Calculated properties

According to rMS-RPBEl, Au2SbSn in R-3m has a heat of formation of -0.14 eV atom⁻¹.
At the MS-PBEl level, PdPtScSn in F-43m shows a heat of formation of -0.97 eV atom⁻¹.
At the LAK level, A15 IrNb3 (remark: doubtful: it includes the strain energy of another functional's geometry) shows a heat of formation of -0.54 eV atom⁻¹.
According to r2SCAN, AlCu2InS2Se2 in P1 has a heat of formation of -0.73 eV atom⁻¹.
According to PBEsol, GaInS2 in R3m has a heat of formation of -0.43 eV atom⁻¹.
According to rev-vdW-DF2, Cl5FGaTl in P1 (remark: doubtful: it includes the strain energy of another functional's geometry) has a heat of formation of -1.14 eV atom⁻¹.
At the SevenNet-l3i5 (machine-learned potential) level, Ca6Cd3GaInMg in I4mm shows a heat of formation of -0.34 eV atom⁻¹.
At the r2SCAN level, Br6Na2Zr in Fm-3m shows a heat of formation of -1.72 eV atom⁻¹.
At the LDA level, WIr5 in Cmmm shows a heat of formation of -0.22 eV atom⁻¹.
According to PBEsol, Mg2ZnTe3 in Cmc21 has a heat of formation of -0.67 eV atom⁻¹.
According to PET-OMat-S (machine-learned potential), NbTa3W2Zn2 in I4mm has a heat of formation of -0.01 eV atom⁻¹.
At the MACE-MPA-0 (machine-learned potential) level, Mo2Co3Cu in P-6m2 shows a heat of formation of 0.20 eV atom⁻¹.
At the HSE06 level, PTaZr in P-62m shows a heat of formation of -1.03 eV atom⁻¹.
At the PBEsol level, O4SnZr in C2/c shows a heat of formation of -2.57 eV atom⁻¹.
At the PBEsol level, C3NNb4 in Cmmm shows a heat of formation of -0.79 eV atom⁻¹.
According to PET-OMAD-S+D3(BJ) (machine-learned potential), Sb2Se5Sn in P1 has a heat of formation of -0.11 eV atom⁻¹.
At the r2SCAN level, CaClNSr in R3m shows a heat of formation of -1.74 eV atom⁻¹.
At the LDA level, P2Pd2Sr in P4/mmm shows a heat of formation of -0.90 eV atom⁻¹.
At the PBEsol level, Au5InP in P4/mmm shows a heat of formation of 0.02 eV atom⁻¹.
According to SCAN+rVV10, ZrTaTiSi6 in P2 (remark: doubtful: it includes the strain energy of another functional's geometry) has a heat of formation of -0.48 eV atom⁻¹.
According to r2SCAN+rVV10, F6WZn in R-3 has a heat of formation of -2.46 eV atom⁻¹.
According to HSE06, TiWCu in P4/nmm (remark: doubtful: it includes the strain energy of another functional's geometry) has a heat of formation of -0.11 eV atom⁻¹.
According to LDA, CdMg2S2Se in Cmc21 (remark: doubtful: it includes the strain energy of another functional's geometry) has a heat of formation of -1.16 eV atom⁻¹.
According to r2SCAN, AgC2F6O6Se2 in P-1 (remark: doubtful: it includes the strain energy of another functional's geometry) has a heat of formation of -0.99 eV atom⁻¹.
At the SOGGA level, LiAlSe2 in I-42d (remark: doubtful: it includes the strain energy of another functional's geometry) shows a heat of formation of -0.99 eV atom⁻¹.
According to optB88-vdW, Ge4S7Te in R3m (remark: doubtful: it includes the strain energy of another functional's geometry) has a heat of formation of -0.24 eV atom⁻¹.
According to LDA, AgCaNi in Imma (remark: doubtful: it includes the strain energy of another functional's geometry) has a heat of formation of -0.13 eV atom⁻¹.
At the r2SCAN+rVV10 level, Co2Cu2NiPt in P4/mmm (remark: doubtful: it includes the strain energy of another functional's geometry) shows a heat of formation of 0.06 eV atom⁻¹.
At the HSE06 level, AsLa2N in P4/mmm shows a heat of formation of -1.18 eV atom⁻¹.
According to PBEsol, RbMgP3O6 in R3 has a heat of formation of -1.97 eV atom⁻¹.
At the PET-MAD-S 1.6+D3(BJ) (machine-learned potential) level, rock-salt BaSe in Fm-3m shows a heat of formation of -2.44 eV atom⁻¹. When BaSe (Fm-3m) is measured, the formation enthalpy is -364 kJ/mol (cubic).
At the MACE-MPA-0 (machine-learned potential) level, CsLuSe2 in P6_3/mmc shows a heat of formation of -1.70 eV atom⁻¹.